| compound | symmetry | theory | remark | result | experimental value |
|---|---|---|---|---|---|
| half-Heusler niobium iron antimonide | - | GGA-PBEsol | - | PBEsol (∂P/∂T)_V at 300 K 3.63 MPa/K; abs(mean αL) (PBEsol, 300 K) 6.7 ppm/K | - |
| MoO3 (molybdenum(VI) oxide) | P31c | r2SCAN+rVV10 | - | mass per unit volume 4.05 g/cm³; E_hull (compound itself excluded from the hull) 25 meV/atom; cohesive energy per atom 5.71 eV/atom | MoO3 (Pnma): density = 4.69 g/cm³ (298 K); MoO3 (orthorhombic, Pnma): cohesive energy = 2136 kJ/mol (atomization energy at 0 K) |
| LiMoN2 | R3m | r²SCAN | the magnetic order is undecided | highest magnetic moment on any atom 0.12 μB; saturation magnetization 0.09 T; absolute value of the spin polarization at EF 32 %; E(lowest non-FM order) − E(FM) 2 meV per magnetic atom | - |
| Po3Sn2Tl2 | R-3m | vdW-DF-cx | - | V/N 34.2 Å3/atom | - |
| CsLiO | I4/mmm | r2SCAN+U | - | total magnetic moment per atom 0.00 μB/atom | - |
| AuBa2NaO4 | P4/mmm | r²SCAN | - | V/N 16.8 Å3/atom | - |
| CaSn | Cmcm | r2SCAN+rVV10 | - | V/N 29.9 Å3/atom | - |
| HgNa2Sr2 | P4/nmm | r²SCAN | - | V/N 38.5 Å3/atom | - |